HSE06 (relaxed in HSE06) predicts that one added water molecule (whole or as two hydroxyls) in amorphous In-Zn oxide (In:Zn = 1:3) (mean over sites beside voids) (remark: a learned potential made the glass; not checked against measurements, and a related check on crystals missed; the sites that gave a value needn't be typical) has a ΔE(molecule → 2 OH) of -0.51 eV. HISS predicts that one added water molecule (whole or as two hydroxyls) in amorphous In-Ga-Zn oxide (In:Ga:Zn = 1:1:4) (mean over sites beside voids) (remark: a learned potential made the glass; not checked against measurements, and a related check on crystals missed) has a ΔE(molecule → 2 OH) of -0.71 eV. hybrid DFT (HSE06) predicts that one excess H2O in molecular or dissociated (2 OH) form in a-InGaZnO$_4$ with its density lowered to 5.53 g/cm³ (at a site beside a void where it rests at charge 0 as two hydroxyls, with O bonded to Zn at 1.96 Å, Zn at 2.00 Å, Zn at 2.02 Å, and O bonded to Zn at 2.00 Å, In at 2.11 Å) (remark: a learned potential made the glass; not checked against measurements, and a related check on crystals missed; one site in one model; includes a lasting rearrangement of the glass) has a ΔE(molecule → 2 OH) of -1.16 eV.